With HISS, we obtain for a substitutional molybdenum impurity at the tantalum site (MoTa) in TiTaIr2 in P4/mmm (site fraction 1/8) (remark: doubtful: the cell isn't fully relaxed) a DOS within ~0.4 eV of EF of 0.207 states/eV per atom. With DFT-PBEsol, we obtain for a neutral Ba vacancy (next to 8 Ba) in Ba5Ca in P4/mmm (24-atom cell) a DOS within ~0.4 eV of EF of 1.601 states/eV per atom. Calculations on a substitutional gallium impurity at the silicon site (GaSi) (next to 8 Nb and 2 Si) in TaNb4Si3 in C2/c (site fraction 1/12) with DFT-PBEsol yield a DOS within ~0.4 eV of EF of 0.558 states/eV per atom. With DFT-PBEsol, we obtain for a neutral Sn vacancy (next to 2 Au, 3 Cu, 1 In and 3 Sn) in Au2Cu3InSn6 in Cm (36-atom cell) a DOS within ~0.4 eV of EF of 0.388 states/eV per atom. Calculations on Mn3AuN in Pm-3m with DFT-PBEsol (remark: not the ground state) yield a DOS within ~0.4 eV of EF of 0.721 states/eV per atom, a spin polarization around the Fermi energy of -9.01 % and a highest spin magnetic moment among all atomic sites of 2.911 Bohr magnetons. With HSE12s, we obtain for a substitutional nitrogen impurity at the carbon site (NC) in Ti2RhC in R-3m (site fraction 1/7) a DOS within ~0.4 eV of EF of 0.445 states/eV per atom. Calculations on the neutral hydrogen interstitial (H_i) in TaPt2 in Immm (simulation box of 27 atoms) with TM yield a DOS within ~0.4 eV of EF of 0.492 states/eV per atom. With hybrid DFT (HSE06), we obtain for a substitutional scandium impurity at the zirconium site (ScZr) (7-fold site) in Zr5InPb3 in P63/mcm (site fraction 1/20) a DOS within ~0.4 eV of EF of 0.545 states/eV per atom. With optB88-vdW, we obtain for Z phase (NbCrN) a DOS within ~0.4 eV of EF of 0.397 states/eV per atom. Calculations on Zr2TiSe3Te3 in Cm with DFT (r2SCAN) yield a DOS within ~0.4 eV of EF of 0.255 states/eV per atom. Calculations on a substitutional tantalum impurity at the niobium site (TaNb) in NbSi in P213 (site fraction 1/16) with optB88-vdW yield a DOS within ~0.4 eV of EF of 0.512 states/eV per atom. Calculations on Mn12Al23Tl in Amm2 with DFT (LDA) (remark: not the ground state) yield a DOS within ~0.4 eV of EF of 0.529 states/eV per atom, a spin polarization around the Fermi energy of -35.57 % and a highest spin magnetic moment among all atomic sites of 2.484 Bohr magnetons. Calculations on Ti3PtSe6 in R-3 with DFT-PBEsol (remark: doubtful: the average over energy may be far from the value at the Fermi level itself, and can even change the other way) yield a DOS within ~0.4 eV of EF of 0.521 states/eV per atom. Calculations on a substitutional phosphorus impurity at the oxygen site (PO) (6-fold site) in Ca6TaO8 in I4/mmm (site fraction 1/16) with MS-PBEl yield a DOS within ~0.4 eV of EF of 0.280 states/eV per atom. With DFT-PBEsol, we obtain for arsenic at a substitutional site (AsNi) in Ni in Fm-3m (site fraction 1/27) a DOS within ~0.4 eV of EF of 1.467 states/eV per atom, a spin polarization around the Fermi energy of -57.09 % and a highest spin magnetic moment among all atomic sites of 0.660 Bohr magnetons. With DFT (r2SCAN), we obtain for Cd4SnSe5 in C2/m a DOS within ~0.4 eV of EF of 0.097 states/eV per atom. With hybrid DFT (HSE06), we obtain for the neutral hydrogen interstitial (H_i) in Ca2Cu2AsSb in P-6m2 (simulation box of 24 atoms) (remark: doubtful: the average over energy may be far from the value at the Fermi level itself, and can even change the other way) a DOS within ~0.4 eV of EF of 0.121 states/eV per atom. With TASK, we obtain for Fe substituting for Ti (site 1 of 2) in HfTi5Nb2N8 in I4/mmm (20% Fe) a DOS within ~0.4 eV of EF of 0.382 states/eV per atom, a spin polarization around the Fermi energy of -4.26 %, a total spin magnetic moment of the cell of 2.949 Bohr magnetons and a highest spin magnetic moment among all atomic sites of 3.329 Bohr magnetons. Calculations on a neutral Fe-on-Ni antisite (next to 4 Ni, 4 Pd and 4 Pt) in FePtPd2Ni4 in Pmmm (32-atom cell) with DFT-PBEsol yield a DOS within ~0.4 eV of EF of 1.151 states/eV per atom, a spin polarization around the Fermi energy of -42.27 %, a total spin magnetic moment of the cell of 28.12 Bohr magnetons and a highest spin magnetic moment among all atomic sites of 3.000 Bohr magnetons. Calculations on BaPd6Sb4 in P-6m2 with hybrid DFT (HSE06) yield a DOS within ~0.4 eV of EF of 0.375 states/eV per atom. Calculations on TiAlN in I-4m2 with DFT (LDA) (remark: doubtful: the average over energy may be far from the value at the Fermi level itself, and can even change the other way) yield a DOS within ~0.4 eV of EF of 0.591 states/eV per atom. With DFT (LDA), we obtain for a neutral Mg vacancy (next to 4 Mg and 12 Zn) in CaMg3Zn8 in Cm (36-atom cell) a DOS within ~0.4 eV of EF of 0.315 states/eV per atom. With v2-sregTM, we obtain for a neutral Ru vacancy (site 2 of 2) in Ti8Ru3Pd in P4/mmm (48-atom cell) a DOS within ~0.4 eV of EF of 0.920 states/eV per atom. Calculations on a neutral hafnium-site vacancy (VHf) in HfIrGe in Pnma (simulation box of 24 atoms) with DFT-PBEsol yield a DOS within ~0.4 eV of EF of 0.466 states/eV per atom.